First-principles data

According to r²SCAN + transition-state theory, an O vacancy in amorphous InGaZnO4 (168-atom sample no. 7) (remark: a learned potential made the glass; not checked against measurements; corrected for the glass's own relaxation) has a base-10 logarithm of the defect diffusivity in cm²/s at 100 °C in the +2 charge state of -18.4, a base-10 logarithm of the defect diffusivity in cm²/s at 200 °C in the +2 charge state of -14.7, a base-10 logarithm of the defect diffusivity in cm²/s at 300 °C in the +2 charge state of -12.2 and a base-10 logarithm of the defect diffusivity in cm²/s at 400 °C in the +2 charge state of -10.6. According to r²SCAN+rVV10, the etch step (*O)2Si(OH)2 + H2O(g) + NH3(g) → (*O)Si(OH)3 + *OH + NH3(g) (H2O breaking the Si-O back bond, with NH3 as the proton's relay; once the site has reacted with 1 H2O) on α-cristobalite SiO2(101) with 4.9 single silanols per nm² (1.63 nm² cell) has a change in outward dipole moment per cell after the reaction step and removal of any gaseous product, relative to the surface before the step of 0.47 e Å.